First-principles data

gas-phase dissociative ionization e⁻ + RuCpH → RuH + Cp⁺ + 2 e⁻ by ωB97M-V//ωB97X-D3(BJ) (remark: not checked against measurements; unsure, as CCSD(T) disagrees) -> thermochemical threshold energy at 0 K 12.07 eV
amorphous mixed oxide of indium, gallium and zinc in the atomic proportions 4:2:3, O atom (bonded to 1 In and 2 Ga; 2.74 Å from the defect) at an O vacancy holding one H (charge -1; as H on metal; the missing O was bonded to 2 In and 2 Ga; nearest metals In at 1.5 Å, Zn at 1.7 Å, In at 2.3 Å, Ga at 2.8 Å and Ga at 3.7 Å) by LAK on r2SCAN geometries (remark: such values missed their lab check; a learned potential made the glass; metals trap two of the electrons, and in HSE06 such forms are almost never as stable as charge +1) -> quadrupole coupling C_Q of ¹⁷O 4.94 MHz
amorphous InGaZnO4 generated with a cooling rate of 270 K/ps, O atom (bonded to 1 In and 2 Zn; 3.81 Å from the defect) at interstitial H (charge -1; as a hydroxyl; nearest metals Zn at 2.4 Å, Ga at 2.4 Å, Ga at 2.5 Å, In at 2.7 Å and Zn at 2.7 Å) by LAK on r2SCAN geometries (remark: such values missed their lab check; a learned potential made the glass; the structure isn't a minimum in HSE06; it may ionize in a larger cell; metals trap two of the electrons, and in HSE06 such forms are almost never as stable as charge +1; the sign means little, as η is near 1) -> quadrupole coupling C_Q of ¹⁷O -3.95 MHz
gaseous SiMe3(vinyl), name: vinyltrimethylsilane by binary-encounter-Bethe (BEB) theory on Hartree-Fock orbitals with an ωB97M-V threshold (remark: not checked against measurements) -> electron-impact ionization rate coefficient (Maxwellian electrons, kT = 2 eV) 3.2e-16 m³/s, electron-impact ionization rate coefficient (Maxwellian electrons, kT = 3 eV) 2.8e-15 m³/s, electron-impact ionization rate coefficient (Maxwellian electrons, kT = 5 eV) 2e-14 m³/s, electron-impact ionization rate coefficient (Maxwellian electrons, kT = 10 eV) 1.1e-13 m³/s